Sn$_2$Ge$_3$Si$_3$ (space group #8) was studied in r2SCAN meta-GGA, where its formation enthalpy equals 0.1 eV atom⁻¹.
Within optB88-vdW, HfPtS$_4$ (space group #164) (-1% biaxial strain parallel to (0001)) is found to have an E$_{strained}$ − E$_{unstrained}$ of 2.487 meV/atom and a ⟨σ$_∥$⟩ (tension positive) of -1.966 GPa.
Within r²SCAN+D3(BJ)-ATM, SrCdH$_2$O$_2$F$_2$ (space group #6) is found to have a formation enthalpy of -2.2 eV atom⁻¹.
Within MACE-MPA-0 (machine-learned potential), MoCuAl (space group #129) is found to have a lowest optical phonon frequency at Γ (imaginary shown as negative) of 99.96 cm-1.